According to a collision-limit estimate on ωB97M(2)//PBE0-D3(BJ), the gas-phase reaction Mg(dmap)2 → Mg(dmap) + dmap (dmap: 1-dimethylamino-2-propoxo) (remark: not checked against measurements) has a log10 of an upper bound on the high-pressure rate constant in s⁻¹ (200 °C) of -32.3, a log10 of an upper bound on the high-pressure rate constant in s⁻¹ (300 °C) of -22.8 and a log10 of an upper bound on the high-pressure rate constant in s⁻¹ (400 °C) of -16.2. At the r2SCAN+rVV10//rev-vdW-DF2 level, W(110) with adsorbed SiH4 (remark: the same calculation in rev-vdW-DF2 missed its lab check) shows an adsorption energy (negative if bound) of -3.17 eV.